## ScHTe (space group P-6m2)
r²SCAN results
volumetric mass density: 5.75 g/cc
energy relative to competing phases: 14 meV/atom
cohesive energy: 3.93 eV per atom

## monoclinic Al2VO8P (space group #5)
PBE0 results
calculated smallest direct gap: 6.22 eV
volumetric mass density: 2.06 g/cc

## tetragonal Lu2TeO6 (space group #136)
HSE06 results
magnetic moment: 0.00 μB per atom

## tetragonal SnHg4Mg3 (space group #123)
r²SCAN results
formation energy per atom: -0.12 eV per atom

## cubic NbLi3S4 (space group #215)
r²SCAN results
magnetic moment: 0.00 μB per atom

## AuCdSb (space group F-43m)
r²SCAN, for the best-conducting or the mean polarisation results
Epl of the lowest plasmon mode (best-conducting or average polarization): 10.88 eV

## cubic Ni3MgH (space group #221)
r²SCAN results
highest Γ-point phonon frequency without LO–TO splitting: 681 cm⁻¹
minimum optical vibrational frequency: 187 cm⁻¹
vibrational frequency of hydrogen moving in phase with its own copies: 673 cm⁻¹

## cubic ZnLiSi (space group #216)
r²SCAN results
formation energy per atom: -0.04 eV per atom

## orthorhombic Na2MgPO4F (space group #60)
r²SCAN results
static εr: 6.4

## tetragonal CaPo6Te2 (space group #129)
r²SCAN, for the best-conducting or the mean polarisation results
remark: above a zero of ε1 at 4.93 eV that is too damped to count
Epl of the lowest plasmon mode (best-conducting or average polarization): 14.04 eV

## tetragonal Sr2NaSbO (space group #123)
r²SCAN results
largest principal effective mass of holes: 0.71 m₀
VB1–VB2 splitting at the VBM: 0.31 eV
minimum interband spacing to the next-higher band over near-edge electron states: 1.37 eV
minimum VB1–VB2 splitting over states near the VBM: 0.23 eV
energy separation between the CBM and the opposite-spin conduction band edge: 0.00 eV
energy separation between the VBM and the opposite-spin valence band edge: 0.00 eV

## hexagonal RhZrGe (space group #189)
r²SCAN results
volume per atom: 16.6 Å³ per atom

## tetragonal GaInZnSe4 (space group #82)
HSE06 with spin-orbit coupling results
HSE06 band gap including spin-orbit coupling: 1.84 eV
split-off energy Δ0 at the valence-band maximum in HSE06: 0.431 eV
VBM spin splitting (HSE06): 0.000 meV
HSE06 Rashba coefficient αR at the VBM: 0.04 eV Å
HSE06 spin splitting at the conduction band minimum: 0.000 meV
αR (CBM, HSE06): 0.09 eV Å

## monoclinic LiBrClO2 (space group #12)
r²SCAN+D4 results
lowest optical phonon frequency at Γ: 46 cm⁻¹
highest phonon frequency at Γ with the non-analytical term correction: 914 cm⁻¹

## tetragonal AlTlNa2S4 (space group #82)
a calculation of effective masses (r²SCAN on HSE06's structure, without spin-orbit coupling) results
energy separation between the VBM and the opposite-spin valence band edge: 0.00 eV

## rhombohedral K4Po2Te (space group #166)
r²SCAN+rVV10 results
volumetric mass density: 3.73 g/cc
energy relative to competing phases: 65 meV/atom
cohesive energy: 2.54 eV per atom

## trigonal CuScAsCl (space group #164)
r²SCAN results
formation energy per atom: -1.31 eV per atom

## orthorhombic AlZn5 (space group #65)
GGA-PBEsol results
thermal pressure coefficient at room temperature (PBEsol): 6.92 MPa/K
PBEsol product Bα_L² of bulk modulus and squared mean linear expansivity at room temperature: 58.5 J/(m³ K²)

## Pb(OH)Br (space group P63mc)
r²SCAN results
volumetric mass density: 6.23 g/cc
energy relative to competing phases: 48 meV/atom
cohesive energy: 3.46 eV per atom
experiment: Pb(OH)Br (rhombic (laurionite-type, bromolaurionite), Pnma): density = 6.721 g/cm³ (single crystal, 292 K, printed as specific gravity)

## tetragonal Cu2La2Li (space group #127)
GGA-PBEsol results
volume per atom: 23.3 Å³ per atom

## cubic RbCsS (space group #216)
the Bethe-Salpeter equation (on r²SCAN's bands) results
BSE binding energy of the lowest singlet exciton: 0.663 eV

## WOF2 (space group C2/m)
r²SCAN+rVV10 results
smallest principal value of ħω_p: 0.27 eV
solar absorptance of a flat surface: 56 %
−ε1/ε2 at 633 nm: 0.00
633 nm reflectivity: 46 %
visible light transmittance of a film 10 nm thick: 69 %
reflectance contrast between polarisations at 633 nm: 89 points

## CaAl2S4 (space group I-4)
PBEsol, for one domain at 0 K results
abs(d33): 0.0 pC/N

## trigonal Pb2BO3F (space group #156)
GGA-PBEsol results
calculated smallest direct gap: 3.53 eV

## rhombohedral SrBaNa3N (space group #160)
r²SCAN results
ρ(300 K): 10.3 μΩ·cm

## orthorhombic Bi(C2O4)(OH) (space group #62)
HSE06 results
calculated band gap Eg: 4.36 eV

## TiIrAl (space group P-62m)
r²SCAN results
volume per atom: 15.1 Å³ per atom

## monoclinic PbAgO2 (space group #12)
HSE06 results
calculated smallest direct gap: 1.49 eV

## tetragonal Cu2Ba3S2F4 (space group #139)
optB86b-vdW results
magnetic moment: 0.00 μB per atom

## tetragonal Nb2Ta2KO6 (space group #123)
r²SCAN results
volumetric mass density: 8.07 g/cc
energy relative to competing phases: 9 meV/atom
cohesive energy: 6.77 eV per atom
density of states at the Fermi level: 0.20 per eV per atom

## delafossite AgRhO2 (space group R-3m)
r²SCAN results
formation energy per atom: -0.71 eV per atom

## cubic Tb2Ca3Si3O12 (space group #230)
GGA-PBEsol results
volumetric mass density: 4.81 g/cc